Ba6SeS4 (C2/m) by B3LYP (remark: doubtful: it includes the strain energy of another functional's geometry) -> enthalpy of mixing ΔH_mix from the C2/m end members Ba6S5 and Ba6Se5 3.155 meV atom⁻¹